DFT results

Within r²SCAN+rVV10, La2SnTe5 (Pbam) is found to have an average QTAIM atomic volume of La of 22.9 Å^3, an average QTAIM atomic volume of Sn of 21.7 Å^3 and an average QTAIM atomic volume of Te of 36.9 Å^3.

Within r²SCAN+rVV10, C2H7N (P21/c) is found to have an average QTAIM atomic volume of C of 8.7 Å^3, an average QTAIM atomic volume of H of 5.6 Å^3 and an average QTAIM atomic volume of N of 14.6 Å^3.

Within r²SCAN, Ti4Ta2In3N3 (C2/c) is found to have an average QTAIM atomic volume of Ti of 10.2 Å^3, an average QTAIM atomic volume of Ta of 15.8 Å^3, an average QTAIM atomic volume of In of 23.0 Å^3 and an average QTAIM atomic volume of N of 11.1 Å^3.

Within r²SCAN, double perovskite Sr2HoTaO6 is found to have an average QTAIM atomic volume of Sr of 16.5 Å^3, an average QTAIM atomic volume of Ho of 12.6 Å^3, an average QTAIM atomic volume of Ta of 8.9 Å^3 and an average QTAIM atomic volume of O of 14.2 Å^3.

Ca4PbPo5 (I4/mmm) was studied in r²SCAN+rVV10, where its average QTAIM atomic volume of Ca equals 15.5 Å^3, its average QTAIM atomic volume of Pb equals 28.2 Å^3 and its average QTAIM atomic volume of Po equals 51.7 Å^3.

Sn5Sb4Se (I4/mmm) was studied in r²SCAN+rVV10, where its average QTAIM atomic volume of Sn equals 25.0 Å^3, its average QTAIM atomic volume of Sb equals 31.3 Å^3 and its average QTAIM atomic volume of Se equals 30.1 Å^3.

Within r²SCAN, Sc6RuZn3 (P21/m) is found to have an average QTAIM atomic volume of Sc of 12.9 Å^3, an average QTAIM atomic volume of Ru of 32.3 Å^3 and an average QTAIM atomic volume of Zn of 27.4 Å^3.

La2AgZn6 (Fm-3m) was studied in r²SCAN, where its average QTAIM atomic volume of La equals 23.7 Å^3, its average QTAIM atomic volume of Ag equals 22.4 Å^3 and its average QTAIM atomic volume of Zn equals 19.1 Å^3.

Zr6Fe7 (R-3m) was studied in r²SCAN, where its average QTAIM atomic volume of Zr equals 16.7 Å^3 and its average QTAIM atomic volume of Fe equals 16.1 Å^3.

Within r²SCAN, La3Pd2Cu (P4/mmm) is found to have an average QTAIM atomic volume of La of 22.9 Å^3, an average QTAIM atomic volume of Pd of 27.3 Å^3 and an average QTAIM atomic volume of Cu of 24.1 Å^3.

Na6O(PO4)Br (F-43m) was studied in r²SCAN, where its average QTAIM atomic volume of Na equals 9.5 Å^3, its average QTAIM atomic volume of P equals 2.9 Å^3, its average QTAIM atomic volume of O equals 19.7 Å^3 and its average QTAIM atomic volume of Br equals 46.4 Å^3.

Within r²SCAN, YMnSe3 (Pnma) is found to have an average QTAIM atomic volume of Y of 15.3 Å^3, an average QTAIM atomic volume of Mn of 11.1 Å^3 and an average QTAIM atomic volume of Se of 27.0 Å^3.